Computed values

* H interstitial in amorphous In-Sn-Zn-O (In:Sn:Zn = 1:1:1), 150-atom cell, configuration 1: r²SCAN + transition-state theory (remark: a learned potential made the glass; the activation energy is too high, to judge by measurements on In-Ga-Zn oxides) Ea from an Arrhenius fit of the defect diffusivity over 100–400 °C, charge state +1 1.38 eV, log10 of the diffusion pre-exponential factor D0 in cm²/s, charge state +1, 100 to 400 °C -2.3
* H interstitial in amorphous In-Ge-O (In:Ge = 5:1), 155-atom cell, configuration 3: HSE06 (relaxed in HSE06) + transition-state theory with r²SCAN prefactors (remark: a learned potential made the glass; the activation energy is too high, to judge by measurements on In-Ga-Zn oxides) Ea from an Arrhenius fit of the defect diffusivity over 100–400 °C, charge state +1 1.24 eV, log10 of the diffusion pre-exponential factor D0 in cm²/s, charge state +1, 100 to 400 °C -0.8
* H interstitial in amorphous In-Sn-Zn-O (In:Sn:Zn = 4:1:1), mean of the samples: HISS + transition-state theory with r²SCAN prefactors (remark: a learned potential made the glass; the activation energy is too high, to judge by measurements on In-Ga-Zn oxides) Ea from an Arrhenius fit of the defect diffusivity over 100–400 °C, charge state +1 1.37 eV